First-principles data

Crystal & System & Theory & Remark & Core-level Au 4f7/2 binding energy (from the Fermi level, calibrated to one measured line) [eV] & Core-level Au 4f7/2 binding-energy shift (relative to the substrate's own line) [eV] & Initial-state part of the Au 4f7/2 shift (relative to the substrate's own line) [eV] & Final-state (screening) part of the Au 4f7/2 shift (relative to the substrate's own line) [eV] \\
\hline
bare Au(111) & surface Au atom (bonded to 9 Au, and to Mo of the adsorbate; 0.1 Å above the adsorbate-free surface's top heavy atom) beside the adsorbed product of the step MoO2Cl2 → MoO2Cl* + Cl*, coverage 0.86 per nm² & r2SCAN ΔSCF on r2SCAN+rVV10 geometries & its lab check passed, but had no case like this; the real surface's full reconstruction is left out; the product may have lower forms & 83.97 & 0.03 & 0.17 & -0.14 \\